DFT results

orthorhombic antipolar ZrO2 (space group No. 61, Pbca) containing magnesium on 6.25% of its cation sites and charge-balancing oxygen vacancies on 3.12% of its O sites, lattice-matched to the polar phase's (111) plane under 0% biaxial strain, own minimum-energy orientation, cation disorder from a single Zr30Mg2O62 SQS | r²SCAN+rVV10 | mean Bader charge on Mg atoms: 1.77 e | mean Bader charge on Zr atoms: 2.68 e | mean Bader charge on O atoms: -1.36 e